Computed values

| compound | space group | system | functional | remark | result |
|---|---|---|---|---|---|
| InB₃P₃As | Cm | -1% biaxial strain in the (001) plane | DFT-HSE06 | doubtful | calculated direct band gap 0.712 eV |
| Ba₃SnF₂ | Cmcm | at 1 GPa | evGW0@r2SCAN | - | calculated direct band gap 1.522 eV; median optical transition energy 2.727 eV |
| C₈Br₈O₂Te₂ | P-1 | - | N12-SX | - | calculated direct band gap 1.637 eV |
| Li₂HgSnS₂Se₂ | Fmm2 | - | BEEF-vdW | - | calculated direct band gap 0.993 eV |
| copper(I) dicyanamide (CuC₂N₃) | Cmcm | +3.6% shear strain between [001] and [100] | r2SCAN+D3(BJ) | - | calculated direct band gap 2.429 eV |
| YScCu₂O₄ | P-3m1 | - | B3PW91 | - | calculated direct band gap 4.226 eV |
| Mg2HfGeO6 | R3 | +3.6% uniaxial strain along [0001] | DFT-HSE06 | - | calculated direct band gap 5.800 eV; hole effective mass (harmonic mean over directions) 1.437 m₀; strain energy 9.185 meV atom⁻¹; axial stress under uniaxial loading (tensile positive) 8.085 GPa |
| Ca2As2O7 | P-1 | - | DFT (LDA) | - | calculated direct band gap 3.598 eV |